Calculated properties

TaCuAl10 (P-1), neutral carbon at an interstitial site (C_i), vs. pure elements, 36 atoms/cell by DFT (PBEsol) → ΔE_f 0.94 eV